| Crystal | Case | Method | Remark | Result |
|---|---|---|---|---|
| the Σ33 (441)[1-10] symmetric tilt grain boundary in fcc Au | - | r²SCAN | this method missed its lab check | E_GB 0.364 J/m^2; interface excess volume per area 0.33 Å |
| m-HfO2 | Co_{Hf} defect, charge state 0, total spin 5/2, approximate point group C1 | r²SCAN on HSE06 geometries | a lower, rearranged state exists | total cobalt spin population 3.11 electrons; total hafnium spin population 0.00 electrons; total oxygen spin population 1.89 electrons |